Simulation summary

Within MGGAC, a (1 1 0)-oriented surface of tetragonal FeVTa₂ (P4/mmm, #123) (8.7 Å thick) is found to have a net moment of 0.5 μB per atom. A (0 1 0)-oriented surface of monoclinic Sn₂CaRb₂Se₄ (C2/m, #12) (8.3 Å thick) was studied in mBEEF, where its ionization potential equals 4.5 eV. Within HSE12, Al_Ti in C15 Co₂Ti (Fd3̄m, #227) (on 1 of 8 sublattice sites) is found to have a density of states within about 0.4 eV of the Fermi level of 0.649 states/eV per atom. tetragonal CoMnBaP₂ (I4̄m2, #119) was studied in HSE (remark: doubtful: it includes the strain energy of another functional's geometry), where its energy of formation equals -0.4 eV per atom. cubic Al₂Ti₆C (Fm3̄m, #225) was studied in GGA-PBEsol, where its volume equals 15 Å³ per atom. Within PET-OMat-S (machine-learned potential), a (112̄0)-oriented surface of rhombohedral AuMn₂N (R3̄m, #166) (7.2 Å thick) is found to have a surface energy of 1.4 J/m². The (101) surface of Ca3Al2O6 (I4/mmm) (7.2 Å film) was studied in HSE, where its surface energy equals 1.0 J/m². Within r²SCAN+D3(BJ)-ATM, P substituting for O (site 4 of 4) in La3InO6 (Cmc21) (1 in 24) is found to have a calculated gap between filled and empty levels of 1.019 eV. As substituting for S (site 2 of 6) in AgP2BiS6 (P-1) (1 in 24) was studied in HSE, where its calculated gap between filled and empty levels equals 1.248 eV, its net spin moment of the cell equals 1 μB and its largest spin moment on one atom equals 0.330 μB. The (110) surface of ScPdAuZn (F-43m) (13.5 Å film) was studied in r²SCAN, where its mean distance to the nearest neighbour equals 2.723 Å, its distance between the film's outermost nuclei equals 11.45 Å and its shortest distance between two atoms equals 2.625 Å. Within r²SCAN, orthorhombic SnAl₃Nb₁₂ (Pmmm, #47) is found to have a density of states within about 0.4 eV of the Fermi level of 1.111 states/eV per atom. Within LDA+U+SOC, a 2D sheet of orthorhombic PuI₃ (Cmcm, #63) (thickness 1 layer) (remark: doubtful: differences from other cells or methods may come from unequal k-meshes, smearings or other settings) is found to have a calculated band gap of 1.1 eV. A (1 0 0)-oriented surface of monoclinic Al₃Ga₂Zn₂ (C2/m, #12) (11.4 Å thick) was studied in HSE, where its work function equals 4.3 eV. A neutral Al-on-Co antisite in TaCoAl2 (P4/mmm) (32-atom cell) was studied in r²SCAN, where its density of states within about 0.4 eV of the Fermi level equals 0.350 states/eV per atom, its spin polarisation near the Fermi level equals 7.00 %, its net spin moment of the cell equals 3.591 μB and its largest spin moment on one atom equals 0.864 μB. Within HSEsol, Cu_Ag in trigonal AlAgY (P3m1, #156) (on 1 of 18 sublattice sites) is found to have a density of states within about 0.4 eV of the Fermi level of 0.392 states/eV per atom. Within DFT-LDA, a 2D sheet of ordered GaSe₀.₅S₀.₅ is found to have an ionization potential of 6.1 eV.